compound & system & method & lattice parameter a [Å] & mean NN distance [Å] & geometric thickness (center to center of the outermost atoms) [Å] & spacing d between monolayer centers in the bilayer [Å] \\
\hline
WS2 & sheet, two layers, turned 180°, S over W & PBE+D3(BJ) & 3.156 & 2.409 & 9.236 & 6.084 \\